Calculated properties

clean Cu(111) surface, surface Cu atom (bonded to 9 Cu, and to Mo of the adsorbate; 0.1 Å below the adsorbate-free surface's top heavy atom) beside the adsorbed product of the step MoOCl4 → MoOCl3* + Cl*, coverage 1.14 per nm² | r²SCAN on r²SCAN+rVV10 geometries (remark: may be in another magnetic state; the product may have lower forms) | Cu Bader charge (ground state) -0.22 e | final-state partial charge on Cu from Bader analysis, including the charge of the core hole 0.27 e